1. Li2Sr3CuP3 [P-62m]: r²SCAN+rVV10 volume 22 Å³ per atom
2. GeTe3Y [R-3, no. 148]: r²SCAN+rVV10 volume 34 Å³ per atom
3. 1212-type Ba2Cu2O7PrTl: r²SCAN volume 15 Å³ per atom
4. B3BeCr4 [Imm2, no. 44], no spin: GGA-PBE volume 9 Å³ per atom
5. Br6IRb2Ta [Fd-3m, no. 227]: r²SCAN volume 45 Å³ per atom
6. In3Li7Rh6 [R-3m, no. 166]: r²SCAN volume 14 Å³ per atom
7. H3NaNi [Pm-3m, no. 221]: r²SCAN volume 8 Å³ per atom
8. Ba6Mn2O18PdTe3 [P-3m1, no. 164]: r²SCAN+U volume 14 Å³ per atom
9. Ga2GeN4Zn [I-4, no. 82]: r²SCAN+rVV10 volume 11 Å³ per atom
10. CoGa2Ti6 [P-62m, no. 189]: GGA-PBE volume 16 Å³ per atom
11. InLiPt2 [I4/mmm, no. 139]: r²SCAN volume 15 Å³ per atom
12. HMn2O4 [C2/m, no. 12]: r²SCAN+U volume 10 Å³ per atom